- InGa2Al2P5 in Cm, (010) surface, 5.9 Å film: HSE06 mean distance to the nearest neighbour 2.355 Å, distance between the film's outermost nuclei 4.495 Å, shortest distance between two atoms 2.314 Å
- HfNbIn in I4mm, No. 107, neutral Nb-on-In antisite (NbIn), 27 atoms/cell: PBEsol density of states within about 0.4 eV of the Fermi level 0.920 states/eV per atom